{"formula": "H/Si(001)-(2×1) (fully covered apart from the reacting sites)", "case": "band of the antisymmetric Ge-H stretch of GeH3 bonded to Ge (2 modes per cell) at the reacting site before the step GeH3* → GeH* + H2(g) (at the two atoms of one dimer (Ge-GeH3 and Ge-H)), 2.4 nm² cell", "xc": "rev-vdW-DF2", "mean harmonic wavenumber weighted by IR intensity [cm-1]": 2070}
{"formula": "a-SiO₂ terminated by OH at an areal density of 4.1 nm⁻²", "case": "band of the bend of OH bonded to Si (mixed with the Si-O stretch of OH bonded to Si; motion of the slab's own bonds; the 2nd highest in wavenumber of 4 such; one mode per cell) at the reacting site before the step O-H* + Hf(NEtMe)4 → O-Hf(NEtMe)3* + HNEtMe, 1.5 nm² cell", "xc": "DFT (PBEsol)", "remark": "such values missed their lab check in r2SCAN+rVV10; one small patch, and a learned potential made the glass", "harmonic vibrational frequency [cm-1]": 1057}